Simulation summary

WTc4Si3 (I4/mcm), (112) surface by DFT-r2SCAN -> surface energy 2.3 J/m2
ZnHf2Zr3Ta2O16 (P1), (21-1) surface by DFT-r2SCAN -> surface energy 1.3 J/m2
SiTe2O8 (#5), (100) face by DFT-r2SCAN -> surface energy 1.3 J/m2
titanium tin oxide TiSnO4 (#119), (100) face by DFT-r2SCAN -> surface energy 1.0 J/m2
strontium palladium oxide SrPdO3 (#62), (011) face by r²SCAN+rVV10 (remark: may be polar) -> surface energy 1.7 J/m2
HfTiN2 (P63/mmc), (10-10) surface by DFT-r2SCAN -> surface energy 2.0 J/m2
AgGe2P3 (#44), (011) face by r²SCAN+rVV10 -> surface energy 0.8 J/m2
NiPt3Ge4Te4 (#146), (11-20) face, spin polarisation off by r²SCAN+rVV10 -> surface energy 1.2 J/m2
Rh3Ga3Ge4 (Im-3m), (321) surface by DFT-r2SCAN -> surface energy 1.3 J/m2
Hf3TeSe5 (#157), (10-12) face by r²SCAN+rVV10 -> surface energy 0.5 J/m2
magnesium palladium oxide Mg6PdO8 (#225), (210) face by DFT-r2SCAN (remark: may be polar) -> surface energy 1.9 J/m2
LiY3MgAs4 (P2/m), (113) surface by r²SCAN+rVV10 -> surface energy 0.9 J/m2
ordered Zr0.5Ti0.5O2 (#88), (114) face by r²SCAN+rVV10 -> surface energy 1.4 J/m2
zinc beryllium selenide ZnBe4Se5 (#119), (100) face by DFT-r2SCAN -> surface energy 0.5 J/m2
silver magnesium aluminum sulfide AgMg2AlS4 (#121), (110) face by DFT-r2SCAN -> surface energy 0.6 J/m2
TaB (tantalum monoboride) (#141), (114) face by DFT-r2SCAN -> surface energy 3.5 J/m2